Task: estimate the DFT (r2SCAN) result for BiKSn [P6$_{3}$mc].
Answer: energy of formation -0.35 eV per atom

Q: What does PET-OMAD-S (machine-learned potential) give for CaPbSn2Te4 [Cmmm]?
A: The volume is 31.9 Å³ per atom.

Q: What does DFT-PBEsol give for Cd$_{2}$MgTe$_{7}$Zn$_{4}$ [R3m] ((0001) biaxial strain, ε = +1.5%)?
A: The volume is 31.0 Å³ per atom.

Q: What does hybrid DFT (HSE06) give for coesite (SiO2) [C2/c] (+1.6% biaxial strain in the (010) plane, other dimensions held)?
A: The theoretical band gap is 7.48 eV.
Measurements on unstrained SiO2 (amorphous) find a band gap of 8.9 eV (approximate).

Task: estimate the HSE12s result for CaNi$_{2}$Sb$_{2}$ [P4/nmm].
Answer: theoretical band gap 0.00 eV

Task: estimate the hybrid DFT (HSE06) result for GeSnV$_{6}$ [Pm$\bar{3}$].
Answer: bulk modulus 196 GPa

Q: What does PBEsol+DMFT give for Ag$_{2}$Cu$_{3}$Rh [P3m1]?
A: The largest lasting moment of a d shell in the paramagnet is 0.237 μB, the largest instantaneous moment of a d shell is 1.240 μB and the mass enhancement of the quasiparticles is 1.223.

Q: What does DFT-PBEsol give for CsF$_{6}$KTe [P312] (under +1.2% shear between [0001] and [11$\bar{2}$0])?
A: The median energy of the optical transitions is 8.436 eV, the energy relative to the unstrained cell is 0.082 meV/atom and the shear stress is 0.092 GPa.

Task: estimate the r²SCAN+rVV10 result for MoSeTe$_{3}$Ti [P$\bar{6}$m2].
Answer: energy of formation -0.61 eV per atom

Q: What does DFT-PBEsol give for TiV2AlC2 [P63/mmc]?
A: The theoretical band gap is 0.00 eV.

Task: estimate the DFT (LDA) result for Al$_{6}$Cu$_{5}$Ru [Cmmm].
Answer: energy of formation -0.33 eV per atom

Task: estimate the PET-OMat-S (machine-learned potential) result for CoRh [P$\bar{3}$m1].
Answer: volume 12.7 Å³ per atom

Task: estimate the DFT-PBEsol result for AsGa$_{3}$InPSb$_{2}$ [I2$_{1}$2$_{1}$2$_{1}$].
Answer: energy of formation -0.17 eV per atom

Q: What does v2-sregTM give for Co3Al2Se6 [R3] (spins up-up-down)?
A: The net moment is 0.27 μB per atom.

Q: What does SevenNet-0 (machine-learned potential) give for AgAu$_{2}$Bi$_{2}$In [P$\bar{4}$m2]?
A: The energy of formation is -0.07 eV per atom.

Q: What does MACE-MPA-0 (machine-learned potential) give for Pt2RhCo4Ni [P4/mmm]?
A: The bulk modulus is 221 GPa.